Within derived from HSE06 under pressure (with r2SCAN+rVV10's cells and pressures), Na$_2$K$_3$Se$_4$I [P6$_3$/mmc, no. 194] is found to have an absolute value of the hydrostatic deformation potential of the HSE06 band gap of 0.02 eV.
Within derived from HSE06 under pressure (with r2SCAN+rVV10's cells and pressures), AgRb$_2$SbCl$_6$ [Fm$\bar{3}$m, no. 225] is found to have an absolute value of the hydrostatic deformation potential of the HSE06 band gap of 2.69 eV.